RuNbTa (space group Fmm2, orthorhombic) was studied in RPA@r²SCAN, where its Ta₂Ru–Nb₂Ru mixing energy (I4/mmm endmembers as reference) equals -1.808 meV per atom.